Crystal & System & Theory & Remark & O 1s binding energy relative to the average for oxygen in the defect-free film [eV] \\
\hline
InGaZnO4 in a low-density amorphous state at 5.53 g/cm³ & O atom (neighbours Ga at 1.94 Å (which has 5 O), In at 2.08 Å (4 O), In at 2.19 Å (6 O); 3.5 Å from the defect) at an O vacancy (charge 0; the missing O was bonded to 2 In and 2 Ga; nearest metals Ga at 1.7 Å, In at 1.8 Å, In at 2.4 Å, Ga at 2.5 Å and In at 3.3 Å) & HSE06 ΔSCF on r2SCAN geometries & not checked against measurements; a learned potential made the glass & -0.50 \\